First-principles data

## Ag₂MgO₂ (P3̄m1, No. 164)
r2SCAN results
remark: the magnetic order is undecided
maximum local moment m_max: 0.31 Bohr magnetons
saturation magnetisation μ_0M_s: 0.07 T
absolute DOS spin polarization at E_F: 62 %
energetic preference for ferromagnetism over the lowest-lying alternative ordering: 0.0 meV per magnetic atom

## Zr₂MnRu (Fm3̄m, No. 225)
r2SCAN results
maximum local moment m_max: 3.38 Bohr magnetons
saturation magnetisation μ_0M_s: 0.37 T
absolute DOS spin polarization at E_F: 38 %
energetic preference for ferromagnetism over the lowest-lying alternative ordering: 73 meV per magnetic atom